Q: What does PBE-D3(BJ) give for the SiO2 cancrinite framework at a temperature of 445 K and a pressure of 3 bar?
A: The framework energy above the quartz analogue is 10.4 kJ/mol per T.